Computed values

Crystal & Functional & Remark & Total (electronic + ionic) dielectric constant of the film's bulk phase along the interface normal & High-frequency relative permittivity ε$_{∞}$ of the film's bulk crystal along the interface normal \\
\hline
t-ZrO$_{2}$ (001)/orthorhombic NiSi (001) & r2SCAN+rVV10 & this method missed its lab check & 18.1 & 4.73 \\
orthorhombic Si$_{2}$N$_{2}$O (010)/hexagonal Ti (10$\bar{1}$0) & r2SCAN+rVV10 & this method missed its lab check & 6.12 & 3.27 \\
cubic C (111)/tetragonal Mo$_{2}$N (100) & r2SCAN+rVV10 & this method missed its lab check & 5.79 & 5.79 \\
hexagonal Si$_{3}$N$_{4}$ (10$\bar{1}$0)/face-centered cubic Al (110), which rearranged & r2SCAN+rVV10 & this method missed its lab check & 7.77 & 4.01 \\
Pm-3m BaZrO3(110) on Fm-3m Ni(110) & r2SCAN+rVV10 & this method missed its lab check & 50.1 & 4.51 \\
cubic SrF$_{2}$ (111)/graphene & r2SCAN+rVV10 & this method missed its lab check & 6.49 & 2.18 \\
orthorhombic AlGaN$_{2}$ (100)/cubic CoSi$_{2}$ (110), which rearranged & r2SCAN+rVV10 & this method missed its lab check & 8.63 & 4.74 \\
HfO$_{2}$ (010) [Pbca]/tetragonal MoO$_{2}$ (100), which rearranged & r2SCAN+rVV10 & this method missed its lab check & 22.4 & 4.88 \\
HfO$_{2}$ (010) [Pbca]/body-centered cubic Ta (100) & r2SCAN+rVV10 & this method missed its lab check & 22.4 & 4.88 \\
t-ZrO$_{2}$ (101)/hexagonal WN (0001) & r2SCAN+rVV10 & this method missed its lab check & 49.9 & 5.11 \\
orthorhombic Si$_{2}$CN$_{4}$ (100)/3C-Ag (111) & r2SCAN+rVV10 & this method missed its lab check & 5.17 & 2.85 \\
P3121 GeO2(10-10) on monolayer WS2 & r2SCAN+rVV10 & this method missed its lab check & 6.02 & 2.99 \\
orthorhombic SrZrO$_{3}$ (010)/cubic RuAl (100) & r2SCAN+rVV10 & this method missed its lab check & 36.0 & 4.25 \\
SiO$_{2}$ (100) [I$\bar{4}$2d]/hexagonal Ti (0001) & r2SCAN+rVV10 & this method missed its lab check & 3.75 & 2.20 \\
α-CaF$_{2}$ (111)/hexagonal Ti (0001) & r2SCAN+rVV10 & this method missed its lab check & 7.05 & 2.20 \\
Pca21 ZrO2(100) on I4/mmm WSi2(001) & r2SCAN+rVV10 & this method missed its lab check & 21.5 & 4.96 \\
Fm-3m CaF2(110) on Fm-3m Pd(110) & r2SCAN+rVV10 & this method missed its lab check & 7.05 & 2.20 \\
cubic SrF$_{2}$ (111)/ML MoTe$_{2}$ & r2SCAN+rVV10 & this method missed its lab check & 6.49 & 2.18 \\
orthorhombic AlGaN$_{2}$ (100)/hexagonal Ru (10$\bar{1}$1) & r2SCAN+rVV10 & this method missed its lab check & 8.63 & 4.74 \\
rhombohedral Al$_{2}$O$_{3}$ (0001)/cubic Fe (111) & r2SCAN+rVV10 & this method missed its lab check & 11.2 & 3.08 \\
trigonal Mg(OH)$_{2}$ (0001)/ML WS$_{2}$ & r2SCAN+rVV10 & this method missed its lab check & 4.10 & 2.56 \\
hexagonal BN (0001)/cubic HfN (100) & r2SCAN+rVV10 & this method missed its lab check & 3.34 & 2.77 \\
Fm-3m BaF2(111) on P-6m2 WC(10-11) & r2SCAN+rVV10 & this method missed its lab check & 7.33 & 2.30 \\
F-43m BN(110) on Fm-3m Au(110) & r2SCAN+rVV10 & this method missed its lab check & 6.94 & 4.47 \\